According to PET-OMat-S (machine-learned potential), TlMgGaCl$_{6}$ in P312 has a bulk modulus of 20 GPa. According to PET-OMAD-S (machine-learned potential), chalcopyrite-type ZnSnSb$_{2}$ (biaxial ε$_{∥}$ = +1.2%, (001) plane) (remark: without LO-TO splitting) has a highest zone-center phonon frequency of 197 cm⁻¹. According to AM05, ordered Co$_{2}$Ge$_{0.5}$Si$_{0.5}$ in P4/mmm has a density of states within about 0.2 eV of the Fermi level of 1.486 states/eV per atom, a spin polarisation near the Fermi level of -42.31 % and a largest spin moment on one atom of 0.298 μB. At the PET-MAD-S 1.6 (machine-learned potential) level, BaHgAsH in P4/nmm (remark: without LO-TO splitting) shows a highest zone-center phonon frequency of 741 cm⁻¹.